Computed values

Calculations on an In atom (neighbours O at 2.08, 2.15, 2.25 and 2.30 Å; nearest metal Zn at 2.91 Å; 3.59 Å from the defect) with the most spin in its sphere at an O vacancy holding one H (charge 0; as H on metal; the missing O was bonded to 2 In and 1 Ga; nearest metals Ga at 1.7 Å, In at 2.6 Å, Ga at 2.9 Å, Zn at 3.2 Å and Ga at 3.5 Å) in reduced-density amorphous InGaZnO4 (ρ = 5.53 g cm⁻³) with LAK on r²SCAN geometries (remark: not checked against measurements; a learned potential made the glass; it may ionize in a larger cell; the isotropic part lacks core polarization; this form is never the stable one in HSE06) yield a ¹¹⁵In isotropic hyperfine coupling constant of 4965 MHz, a weakest principal hyperfine coupling to the indium-115 nucleus of 4905 MHz, a principal value of A(¹¹⁵In) with the second-largest magnitude of 4908 MHz and a largest-magnitude eigenvalue of the In-115 hyperfine matrix of 5082 MHz.